Computed values

Formula & Space group & System & Theory & Remark & Result & lab value \\
\hline
Al$_{4}$As$_{3}$Sb & I-42m & - & PBEsol & - & mass per unit volume 3.865 g/cm^3; average nearest-neighbor distance ⟨d$_{NN}$⟩ 2.487 Å; a 5.806 Å; c-axis length 11.59 Å; mean distance d$_{avg}$ of the 4 nearest atoms from the Sb site 2.630 Å & - \\
Br$_{3}$INa$_{4}$ & Pm-3m & - & PET-OMAD-S (machine-learned potential) & - & G$_{H}$ 11.19 GPa; Hill-averaged Young's modulus 28.23 GPa; maximum phonon frequency at Γ (simulation cell) 184.4 cm⁻¹; excess enthalpy over a mechanical mixture of Fm-3m NaI and Fm-3m NaBr 15.71 meV per atom; Voigt-Reuss-Hill Poisson ratio ν$_{VRH}$ 0.261; polycrystalline P-wave velocity 3.188 km s⁻¹ & - \\
LiAlSi & F-43m & - & AM05 & doubtful: the gap is so narrow that the bands may be crossed or inverted & computed band gap E$_{g}$ 0.0 eV & - \\
MoTaC$_{2}$ (molybdenum tantalum carbide) & P-3m1 & in the MoVC$_{2}$ lattice & PBE+SOC & - & mean density of states in a window of roughly ±0.2 eV centred on E$_{F}$ 0.525 states/eV per atom; Fermi-surface average of v$_{F}$ 4.148 10⁵ m/s & - \\
delta-AuSn & P63/mmc & +0.8% biaxial strain in the (11-20) plane & PBE & - & computed band gap E$_{g}$ 0.0 eV & unstrained AuSn (B8_1, P63/mmc): band gap = 0 eV (a metal, no gap) \\
rhombohedral CuO$_{2}$Sc & - & biaxially strained by +1% in the (10-10) plane & PBEsol & - & out-of-plane strain normal to (10-10) -0.820 % & - \\
rocksalt barium monosulfide & - & - & PBEsol & - & Voigt-Reuss-Hill Poisson ratio ν$_{VRH}$ 0.260; polycrystalline P-wave velocity 4.301 km s⁻¹; polycrystalline transverse sound velocity 2.449 km s⁻¹; Debye temperature Θ$_{D}$ from the average sound velocity 255.5 K & - \\
hexagonal diamond Si & P63/mmc & +2.4% uniaxial strain along [11-20] & modified Tersoff (force field) & - & strain-induced change in total energy 5.918 meV per atom; applied uniaxial stress (σ > 0 for tension) 3.939 GPa & - \\
ZnHgS$_{2}$ (zinc mercury sulfide) & P-4m2 & - & PBE & - & excess enthalpy over a mechanical mixture of F-43m ZnS and F-43m HgS 20.45 meV per atom & - \\
NbWSi4 & P4/mmm & - & r2SCAN & - & bulk modulus 206 GPa & - \\
GaAlO3 & R3m & +1% biaxial strain in the (0001) plane & r2SCAN+D3(BJ) & - & cell volume per atom 10 Å³ per atom & - \\
CdHgSe$_{2}$ (cadmium mercury selenide) & P-4m2 & - & Stillinger-Weber (force field) & - & cell volume per atom 28 Å³ per atom & - \\